According to r2SCAN0, FeVO4 (space group Cmcm) (remark: not the ground state) has a magnetic moment of 0.83 Bohr magnetons per atom.

According to r2SCAN, TiGa (space group P4/nmm) has an atomic volume of 16.3 Å3/atom.